As measured, ZrP2O7 (Pa-3) has a density of 3.195 g/cm³ (X-ray). r²SCAN gives orthorhombic ZrP2O7 (Pnnm) a D_calc of 2.81 g/cm3, an energy relative to competing phases of 19 meV/atom and a cohesive energy (E_coh) of 6.07 eV/atom.